First-principles data

formula; space group; case; functional; remark; ΔEf [eV]
IrMo3RuW3; R3; neutral Ru antisite on the Ir site, supercell size: 32 atoms, reference: pure elements; DFT-r2SCAN; -; 0.54
MnFeAl2; Fm-3m; neutral Al vacancy, 32-atom cell, from the pure elements; DFT-r2SCAN; doubtful: the cell may not be fully relaxed; 0.59
BiCaIn2; P4/mmm; neutral In vacancy, supercell size: 32 atoms, reference: pure elements; DFT-r2SCAN; doubtful; 0.39
CoInS3Ti; P21/m; neutral Co vacancy, supercell size: 36 atoms, reference: pure elements; DFT-PBEsol; -; 0.81